## gas-phase dissociative ionization e⁻ + CH2=CF → CF⁺ + CH2 + 2 e⁻, parent molecule: 1-fluorovinyl radical
PBE0-D3(BJ)//ωB97X-D3(BJ) results
remark: not checked against measurements
thermochemical threshold at 0 K: 14.85 eV

## gas-phase dissociative electron attachment e⁻ + SiEt3Cl → SiEt2Cl⁻ + C2H5
ωB97M-V//ωB97X-D3(BJ) results
remark: not checked against measurements
thermochemical threshold at 0 K: 2.18 eV

## appearance of I⁺ from gaseous MnI(CO)5 under electron impact (co-products: Mn(CO)5 + 2 e⁻)
B2GP-PLYP-D3(BJ)//ωB97X-D3(BJ) results
remark: not checked against measurements; includes a large, rough spin-orbit shift
thermochemical threshold at 0 K: 12.03 eV

## gas-phase dissociative electron attachment e⁻ + Hf(NMe2)2(OH) → Hf(NMe2)2⁻ + OH
PBE0-D3(BJ)//ωB97X-D3(BJ) results
remark: not checked against measurements
thermochemical threshold at 0 K: 5.35 eV

## gas-phase dissociative electron attachment e⁻ + InMe3(thf) → InMe2(thf)⁻ (as loosely held pieces) + CH3, thf: tetrahydrofuran
r2SCAN-D4//ωB97X-D3(BJ) results
remark: not checked against measurements
thermochemical threshold at 0 K: 1.57 eV

## gas-phase dissociative ionization e⁻ + Mo(PhEt)(CO)2 → Mo(PhEt)(CO) + CO⁺ + 2 e⁻, PhEt: ethylbenzene
r2SCAN-D4//ωB97X-D3(BJ) results
remark: not checked against measurements
thermochemical threshold at 0 K: 16.22 eV

## the gas-phase ion-pair formation e⁻ + BMe2Et → BMe2⁺ + C2H5⁻ + e⁻
ωB97M-V//ωB97X-D3(BJ) results
remark: not checked against measurements
thermochemical threshold at 0 K: 10.42 eV

## gas-phase dissociative electron attachment e⁻ + Ga(allyl)Me2 → Ga(allyl)Me + CH3⁻
PBE0-D3(BJ)//ωB97X-D3(BJ) results
remark: not checked against measurements
thermochemical threshold at 0 K: 3.14 eV

## the gas-phase dissociative ionization e⁻ + HfOI2 → HfOI + I⁺ + 2 e⁻
CCSD(T)//ωB97X-D3(BJ) results
remark: not checked against measurements; includes a large, rough spin-orbit shift
thermochemical threshold at 0 K: 13.83 eV

## gas-phase electron-impact dissociative ionization e + SiHBr → SiBr⁺ + H + 2e
PBE0-D3(BJ)//ωB97X-D3(BJ) results
remark: not checked against measurements
thermochemical threshold at 0 K: 10.31 eV

## electron-impact dissociative attachment of ZrCl3Br gas forming ZrCl3 and Br⁻
ωB97M-V//ωB97X-D3(BJ) results
remark: not checked against measurements
thermochemical threshold at 0 K: 0.86 eV

## the gas-phase dissociative electron attachment e⁻ + MoSF2 → MoF2⁻ + S
r2SCAN-D4//ωB97X-D3(BJ) results
remark: not checked against measurements; a ground state's spin is unsure
thermochemical threshold at 0 K: 3.51 eV

## gas-phase electron-impact dissociative ionization e + SnCl2 → SnCl⁺ + Cl + 2e
CCSD(T)//ωB97X-D3(BJ) results
remark: not checked against measurements
thermochemical threshold at 0 K: 11.06 eV

## gas-phase dissociative electron attachment e⁻ + HfCl4(py) → HfCl3(py)⁻ (rearranged) + Cl, py: pyridine
r2SCAN-D4//ωB97X-D3(BJ) results
remark: not checked against measurements
thermochemical threshold at 0 K: 2.63 eV

## the gas-phase dissociative ionization e⁻ + IrF5 → IrF4⁺ + F + 2 e⁻
ωB97M-V//ωB97X-D3(BJ) results
remark: not checked against measurements; a ground state's spin is unsure
thermochemical threshold at 0 K: 14.14 eV

## gas-phase dissociative electron attachment e⁻ + Ir(OMe) → Ir + OCH3⁻
PBE0-D3(BJ)//ωB97X-D3(BJ) results
remark: not checked against measurements
thermochemical threshold at 0 K: 1.29 eV

## gas-phase dissociative ionization e⁻ + Ni(CO)3(NMe3) → Ni(CO)2(NMe3) + CO⁺ + 2 e⁻
r2SCAN-D4//ωB97X-D3(BJ) results
remark: not checked against measurements
thermochemical threshold at 0 K: 15.25 eV

## gas-phase dissociative ionization e⁻ + nPrOH → CH3CH2CHOH + H⁺ + 2 e⁻, parent molecule: 1-propanol
CCSD(T)//ωB97X-D3(BJ) results
thermochemical threshold at 0 K: 17.64 eV

## the gas-phase ion-pair formation e⁻ + ZnCl(OH) → Zn(OH)⁺ + Cl⁻ + e⁻
r2SCAN-D4//ωB97X-D3(BJ) results
remark: not checked against measurements
thermochemical threshold at 0 K: 9.74 eV

## gas-phase dissociative ionization e⁻ + SiMe(NH2)3 → SiMe(NH2)2⁺ + NH2 + 2 e⁻
ωB97M-V//ωB97X-D3(BJ) results
remark: not checked against measurements
thermochemical threshold at 0 K: 10.12 eV

## reaction C7F8(g) + e⁻ → C6F5(g) + CF3⁻(g), parent molecule: octafluorotoluene
ωB97M-V//ωB97X-D3(BJ) results
remark: not checked against measurements
thermochemical threshold at 0 K: 2.86 eV

## electron-impact dissociative attachment of GeF3(OH) gas forming GeF2(OH) and F⁻
ωB97M-V//ωB97X-D3(BJ) results
remark: not checked against measurements
thermochemical threshold at 0 K: 1.94 eV

## the gas-phase dissociative electron attachment e⁻ + IrH(CO)2 → Ir(CO)2 + H⁻
B2GP-PLYP-D3(BJ)//ωB97X-D3(BJ) results
remark: not checked against measurements; includes a large, rough spin-orbit shift
thermochemical threshold at 0 K: 2.25 eV

## the gas-phase dissociative ionization e⁻ + SnMe3(NSi2H6) → SnMe3⁺ + NSi2H6 + 2 e⁻
PBE0-D3(BJ)//ωB97X-D3(BJ) results
remark: not checked against measurements
thermochemical threshold at 0 K: 9.93 eV

## gas-phase dissociative electron attachment e⁻ + BMe(NH2)2 → B(NH2)2⁻ + CH3
B2GP-PLYP-D3(BJ)//ωB97X-D3(BJ) results
remark: not checked against measurements
thermochemical threshold at 0 K: 4.41 eV

## electron-attachment-induced fragmentation of vapor-phase CoOF2 into CoOF⁻ and neutral F
PBE0-D3(BJ)//ωB97X-D3(BJ) results
remark: not checked against measurements
thermochemical threshold at 0 K: 0.07 eV

## gas-phase dissociative ionization e⁻ + ZnH(SiMe3) → Zn(SiMe3) + H⁺ + 2 e⁻
r2SCAN-D4//ωB97X-D3(BJ) results
remark: not checked against measurements
thermochemical threshold at 0 K: 16.72 eV

## gas-phase ion-pair formation e⁻ + GeMe2Et → GeMeEt⁺ + CH3⁻ + e⁻
PBE0-D3(BJ)//ωB97X-D3(BJ) results
remark: not checked against measurements
thermochemical threshold at 0 K: 9.77 eV

## gas-phase dissociative ionization e⁻ + ZnMe(NHMe) → ZnMe + NHMe⁺ (rearranged) + 2 e⁻
ωB97M-V//ωB97X-D3(BJ) results
remark: not checked against measurements
thermochemical threshold at 0 K: 9.19 eV

## gas-phase dissociative electron attachment e⁻ + EtCOOH → C2H5⁻ + HOCO, parent molecule: propionic acid
r2SCAN-D4//ωB97X-D3(BJ) results
remark: not checked against measurements
thermochemical threshold at 0 K: 4.13 eV

## gas-phase ion-pair formation e⁻ + Sn(allyl)2 → Sn(allyl)⁺ + allyl⁻ + e⁻
B2GP-PLYP-D3(BJ)//ωB97X-D3(BJ) results
remark: not checked against measurements
thermochemical threshold at 0 K: 7.71 eV

## electron-attachment-induced fragmentation of vapor-phase SeH(SiH3) into Se(SiH3)⁻ and neutral H
CCSD(T)//ωB97X-D3(BJ) results
remark: not checked against measurements
thermochemical threshold at 0 K: 0.60 eV